Simulation summary

DFT-r2SCAN run on Si (P63/mmc), hexagonal-diamond structure, in shear on (10-10) along [-12-10], other stresses relaxed finished: lowest vibrational frequency of a small supercell strained 21% in shear (rigid translations removed, imaginary shown as negative) = 2.58 THz